When AuPd2NiSn2 (P3m1) is calculated with HSE06 (remark: without LO-TO splitting), the highest Γ-point phonon frequency is 198 cm^-1.
When rhombohedral Ni₅CuSb₂ (R3̄m) is calculated with PET-OMat-S (machine-learned potential) (remark: without LO-TO splitting), the highest Γ-point phonon frequency is 218 cm^-1.
We ran PBEsol on orthorhombic Au₇Cu (Fmmm) (remark: without LO-TO splitting) and found that its highest Γ-point phonon frequency is 160 cm^-1.
When tetragonal Ge₂Sn₂Se₃Te (P4mm) is calculated with PET-OMAD-S (machine-learned potential) (remark: without LO-TO splitting), the highest Γ-point phonon frequency is 165 cm^-1.
When trigonal PbNi₂F₆ (P3̄1m) is calculated with SevenNet-l3i5 (machine-learned potential) (remark: without LO-TO splitting), the highest Γ-point phonon frequency is 445 cm^-1.
We ran r²SCAN on orthorhombic MnFe₃B₄ (Pmm2) (remark: doubtful; without LO-TO splitting) and found that its highest Γ-point phonon frequency is 806 cm^-1.
When hexagonal PtCuAl₆ (P6̄m2) is calculated with PET-OMat-S (machine-learned potential) (remark: without LO-TO splitting), the highest Γ-point phonon frequency is 354 cm^-1.
We ran PBEsol on tetragonal FeRhCo₂ (P4/mmm) (remark: without LO-TO splitting) and found that its highest Γ-point phonon frequency is 265 cm^-1.
When tetragonal TiNi₂Au (P4/mmm) is calculated with PBEsol (remark: without LO-TO splitting), the highest Γ-point phonon frequency is 235 cm^-1.
When rhombohedral GdOH (R3̄m) is calculated with PBEsol (remark: without LO-TO splitting), the highest Γ-point phonon frequency is 1052 cm^-1.
We ran PBEsol on tetragonal Cd₂Zn₂SeTe₃ (P4̄m2) (remark: without LO-TO splitting) and found that its highest Γ-point phonon frequency is 193 cm^-1.
We ran PET-OMAD-S (machine-learned potential) on tetragonal TaVSi₂As₂ (P4mm) (remark: without LO-TO splitting) and found that its highest Γ-point phonon frequency is 449 cm^-1.
We ran PBEsol on orthorhombic Al₂GaPAs₂ (Imm2) (sheared by +2.25% between the [100] and [001] axes) (remark: without LO-TO splitting) and found that its highest Γ-point phonon frequency is 424 cm^-1.
When tetragonal MnPtGa₂ (P4/mmm) is calculated with MACE-MPA-0 (machine-learned potential) (remark: not the ground state; without LO-TO splitting), the highest Γ-point phonon frequency is 188 cm^-1.
We ran PET-OMAD-S (machine-learned potential) on LaAu4Pb3 (P4/mmm) (remark: without LO-TO splitting) and found that its highest Γ-point phonon frequency is 145 cm^-1.
When monoclinic RuCu₄Al₅ (C2/m) is calculated with MACE-MPA-0 (machine-learned potential) (remark: without LO-TO splitting), the highest Γ-point phonon frequency is 360 cm^-1.